When FeNb2O7 (space group P2/c) is calculated with r2SCAN+U+rVV10, the average volume per atom is 11.2 Å³ per atom.
We ran r2SCAN+rVV10 on LaScSb (space group I4/mmm) and found that its average volume per atom is 28.6 Å³ per atom.
When ZnSn₂Sb₂ (space group Cmc2₁) is calculated with r2SCAN+rVV10, the average volume per atom is 31.8 Å³ per atom.
When InGaSe (space group P-3m1) is calculated with r2SCAN+rVV10, the average volume per atom is 25.9 Å³ per atom.